First-principles data

Task: estimate the GGA-PBEsol result for the band of the Si-B stretch of BH3 bonded to Si (mixed with the motion of the slab's own bonds; one mode per cell) at the reacting site after the step B2H6(g) → BH3* + BH3(g) (at an adatom and the nearest rest atom (bare Si and bare Si)) on clean Si(111)-2×2 with adatoms (1.5 nm² cell) (remark: the product may have lower forms).
Answer: harmonic frequency 557 cm^-1